With HSE06, we obtain for FeNi5 (P-6m2) a magnetic moment of 1.18 μB/atom. With PBEsol+U, we obtain for LaEuPo2 (P4/mmm) a magnetic moment of 1.76 μB/atom.